Computed values

At the r²SCAN level, TiTa$_{3}$N$_{4}$ (Pm$\bar{3}$m) (remark: has imaginary modes) shows a softest phonon mode frequency (negative if unstable) of -203 cm-1 and a phonon cutoff frequency of 629 cm-1.